CuPtTeO6 in C2/c by r2SCAN meta-GGA → electron effective mass along [010] 2.9 m₀, electron effective mass at 12° from the normal to the bc plane 3.9 m₀, effective electron mass at 12° to the c direction 5.6 m₀
Cs2RbV3F12 in P-1 by r2SCAN+U → electron effective mass along an axis tilted 9 degrees from [01−1] 48 m₀
Mn2CrTaO6 in R3 by r2SCAN+U → me* in the ab plane 2.9 m₀, electron effective mass along the c axis 1.5 m₀
Gd5Ru2O12 in C2/m by r2SCAN meta-GGA → me* (4° from [100]) 4.0 m₀, electron effective mass along [010] 17 m₀, conduction-band effective mass at 4° from the normal to the (001) plane 19 m₀
Gd(SH)2Br in P2_1/m by r2SCAN+rVV10 → electron effective mass along [010] 0.46 m₀, me* (18° from [100]) 1.0 m₀, conduction-band effective mass at 18° from the normal to the (001) plane 1.5 m₀
Rb2KInBr4 in P2/m by r2SCAN+rVV10 → electron effective mass along [010] 0.41 m₀, conduction-band effective mass at 13° from the normal to the (001) plane 0.62 m₀, me* (13° from [100]) 1.5 m₀
BaCa4Co2N4 in P4/ncc by r2SCAN meta-GGA → me* in the ab plane 2.1 m₀, electron effective mass along the c axis 1.9 m₀
Rb2NdYS4 in P2/m by r2SCAN+rVV10 → electron effective mass along [010] 0.50 m₀, me* (6° from [100]) 0.56 m₀, conduction-band effective mass at 6° from the normal to the (001) plane 0.73 m₀